Calculated properties

tetragonal Ru3Ta4O14 in P4_2/mnm, no. 136 was studied in DFT-r2SCAN (remark: the magnetic order is undecided), where its maximum local magnetic moment equals 0.43 μ_B, its spontaneous magnetization equals 0.10 T, its modulus of the electron spin polarization P(EF) equals 100 % and its energetic preference for ferromagnetism over the lowest-lying alternative ordering equals 3.8 meV per magnetic atom.
Within DFT-HSE06, cubic Ba6ZrO8 in Fm-3m, no. 225 is found to have a computed band gap of 4.00 eV.
Within DFT-HSE06, perovskite gadolinium orthogallate is found to have a computed min. direct gap of 5.73 eV.
a cubic AgTe3(321) slab in Im-3m, no. 229 was studied in r2SCAN+rVV10, where its specific surface energy equals 0.43 J/m^2.
Within r2SCAN+rVV10, a rhombohedral Y2Zr4C5F2(0001) slab in R-3m, no. 166 is found to have a specific surface energy of 0.29 J/m^2.
Within DFT-r2SCAN, Fe2CoAl8 in C2/m is found to have a crystallographic density Dx of 4.08 g/cm^3, an energy relative to the most stable decomposition products of 102 meV/atom, an atomisation energy per atom of 4.08 eV atom⁻¹ and a total DOS at the Fermi energy of 0.33 per eV per atom.
matlockite-type calcium hydride chloride was studied in DFT-r2SCAN, where its net magnetization equals 0.00 μB per atom.
Within HSE06+D3, Pt2P8IF23 in Cm is found to have a V/N of 18.0 Å³ per atom.
an orthorhombic trilithium vanadate(010) slab in Pmn2_1, no. 31 was studied in r2SCAN+U+rVV10, where its specific surface energy equals 0.62 J/m^2.
Within DFT-r2SCAN, tetragonal Lu5Ge3 in I4/mcm, no. 140 is found to have a V/N of 22.5 Å³ per atom.
Within DFT-HSE06, KYMgCdSeS3 in R3m is found to have a computed min. direct gap of 2.92 eV and a computed energy gap including spin-orbit interaction of 2.75 eV.
The (010) surface of Li2Mg3Hg3SiS9 in Cm was studied in DFT-r2SCAN, where its specific surface energy equals 0.42 J/m^2.
Within DFT-r2SCAN, monoclinic Ba4Ga2HfTeO12 in C2/m, no. 12 is found to have a crystallographic density Dx of 7.27 g/cm^3, an energy relative to the most stable decomposition products of 23 meV/atom and an atomisation energy per atom of 5.49 eV atom⁻¹.
an orthorhombic germanium(II) selenide(100) slab in Pnnm, no. 58 was studied in r2SCAN+D4, where its specific surface energy equals 0.28 J/m^2.
Within DFT-r2SCAN, ZnGa3ON3 in P1 is found to have a computed band gap of 1.68 eV.
Within DFT-r2SCAN, a tetragonal Ti3WGe4Sb2Te2(001) slab in P4mm, no. 99 is found to have a specific surface energy of 0.34 J/m^2.
Within r2SCAN+rVV10, orthorhombic AgGaTeSe in I2_12_12_1, no. 24 is found to have a crystallographic density Dx of 5.85 g/cm^3, an energy relative to the most stable decomposition products of 14 meV/atom and an atomisation energy per atom of 3.23 eV atom⁻¹.
Within r2SCAN for the defects, against the other code's G0W0 band edges, ZrCuSiAs-type LaZnAsO in P4/nmm, no. 129 is found to have a p-type limit of EF − EV(G0W0) of -0.44 eV and an n-type dopability limit EC − EF (EC from one-shot GW) of 0.13 eV.
Within DFT-PBEsol, TaNbC in P3m1 is found to have a V/N of 13.7 Å³ per atom.
Within DFT-r2SCAN, an orthorhombic TiBeSi(112) slab in Pnma, no. 62 is found to have a specific surface energy of 2.04 J/m^2.
A neutral platinum monovacancy (V_Pt) in rhombohedral Ta2RuPtAlSb in R3m, no. 160 (Pt-rich conditions) was studied in DFT-r2SCAN, where its formation energy E_f equals 5.24 eV.
Within DFT-r2SCAN, orthorhombic Fe5Co9NiSi5 in Pmn2_1, no. 31 is found to have a V/N of 11.0 Å³ per atom.
Cd2Al4Cr6Te15 in P31m was studied in r2SCAN+rVV10, where its crystallographic density Dx equals 5.44 g/cm^3, its energy relative to the most stable decomposition products equals 29 meV/atom, its atomisation energy per atom equals 3.35 eV atom⁻¹ and its total DOS at the Fermi energy equals 0.26 per eV per atom.
rhombohedral Co3NiAs12 in R-3, no. 148 was studied in DFT-r2SCAN, where its crystallographic density Dx equals 6.75 g/cm^3, its energy relative to the most stable decomposition products equals 15 meV/atom, its atomisation energy per atom equals 3.58 eV atom⁻¹ and its total DOS at the Fermi energy equals 0.29 per eV per atom.